Calculations on CsSSe2Sn [#2] with r²SCAN+rVV10 yield a magnetization M of 0.00 μB/atom.
With DFT-r2SCAN, we obtain for Bi2Mn4Ni [#140] a magnetization M of 2.29 μB/atom.
With DFT-r2SCAN, we obtain for Cl6PdTi [#43] a magnetization M of 0.00 μB/atom.
With DFT-PBEsol, we obtain for CaO4Y2 [#63] a magnetization M of 0.00 μB/atom.
Calculations on CrNb4O20SiV2 [#3] with DFT-r2SCAN yield a magnetization M of 0.00 μB/atom.
Calculations on Hf8O15 [#1] with DFT-r2SCAN yield a magnetization M of 0.00 μB/atom.
Calculations on Al2N4SiZn [#121] with DFT-HSE06 yield a magnetization M of 0.00 μB/atom.
With DFT-r2SCAN, we obtain for CaO9Sr2Ti3 [#123] a magnetization M of 0.00 μB/atom.
Calculations on SbSeTh [#129] with DFT-r2SCAN yield a magnetization M of 0.00 μB/atom.
Calculations on CaGeO6SrTi [#82] with DFT-HSE06 yield a magnetization M of 0.00 μB/atom.
Calculations on Na2Ge2O5 [P21/c] with HSEsol yield a magnetization M of 0.00 μB/atom.
With DFT-r2SCAN, we obtain for Ba4OSb2 [#62] a magnetization M of 0.00 μB/atom.
Calculations on IrO6Ti2 [#51] with DFT-r2SCAN (remark: the magnetic order is undecided) yield a magnetization M of 0.04 μB/atom.
Calculations on Ba3ZnNb32O56 [P1] with DFT-r2SCAN yield a magnetization M of 0.00 μB/atom.
With r²SCAN+rVV10, we obtain for O11Ta2W2 [#5] a magnetization M of 0.00 μB/atom.
Calculations on NiPSe [Pbcn] with r²SCAN+rVV10 yield a magnetization M of 0.00 μB/atom.
Calculations on perovskite GaO3Y [#62] with r²SCANh yield a magnetization M of 0.00 μB/atom.
With DFT-r2SCAN, we obtain for C2MoN2Zr4 [#139] a magnetization M of 0.00 μB/atom.
Calculations on Cu6Hf7O20S6Sr9 [#10] with r²SCAN+U yield a magnetization M of 0.00 μB/atom.
With r²SCAN+U, we obtain for YbCo7F16 [C2] (remark: the magnetic order is undecided) a magnetization M of 0.12 μB/atom.
Calculations on Ni3Ga3Al [R3m] with DFT-r2SCAN yield a magnetization M of 0.00 μB/atom.
With DFT-r2SCAN, we obtain for B2Co4GeW [#140] a magnetization M of 0.00 μB/atom.
Calculations on Ni4Ta2W3 [#107] with DFT-r2SCAN yield a magnetization M of 0.00 μB/atom.
Calculations on ordered Rb0.5Na0.5CaI3 [#148] with r²SCAN+rVV10 yield a magnetization M of 0.00 μB/atom.
With DFT-r2SCAN, we obtain for PtTe8Ti4 [#164] a magnetization M of 0.00 μB/atom.
With r²SCAN+U, we obtain for inverse spinel manganese gallate [#91] a magnetization M of 0.00 μB/atom.
Calculations on K2Na2Nb2Nd4O13 [#15] with DFT-r2SCAN (remark: 4f moments left out) yield a magnetization M of 0.00 μB/atom.
With HSE06+D3, we obtain for Bi2Br2Sn [#166] a magnetization M of 0.00 μB/atom.
Calculations on Hf5TlB8Bi [P3m1] with DFT-PBEsol yield a magnetization M of 0.00 μB/atom.
With r²SCAN+rVV10, we obtain for Zr2Bi [I4/mmm] a magnetization M of 0.00 μB/atom.
With DFT-r2SCAN, we obtain for Co2IrPd6Pt [#123] a magnetization M of 0.77 μB/atom.
With DFT-r2SCAN, we obtain for AlGe2Mo2 [#127] a magnetization M of 0.00 μB/atom.